Computed values

When HfTi4V2N7 [R3m] is calculated with PBEsol, the enthalpy of formation is -1.72 eV per atom.
When Li3Si [Pm-3m] is calculated with PBEsol, the density of states within about 0.2 eV of the Fermi energy is 0.505 states/eV per atom, the Fermi velocity averaged over the Fermi surface is 6.556 10⁵ m/s, the direction-averaged Drude plasma frequency is 6.911 eV and the (ρλ)_avg over directions is 8.148 10⁻¹⁶ Ω m².
We ran r2SCAN on Pb2SnGe [P-4m2] and found that its density of states within about 0.2 eV of the Fermi energy is 0.172 states/eV per atom and its Fermi velocity averaged over the Fermi surface is 6.623 10⁵ m/s.
When KFeSe2 [C2/c] is calculated with HSE06, the theoretical lowest direct bandgap is 2.098 eV and the largest atomic spin magnetic moment is 3.515 μB. When KFeSe2 (C2/c) is measured, the ordered moment is 3 μB (for Fe, moment perpendicular to chain).